ScAsTe (No. 129), Ge incorporated on the As sublattice, site fraction 1/8 | optB86b-vdW | DOS near E_F (about ±0.4 eV): 0.330 states/eV per atom
modified-fluorite ruthenium dioxide | HISS | DOS near E_F (about ±0.4 eV): 0.258 states/eV per atom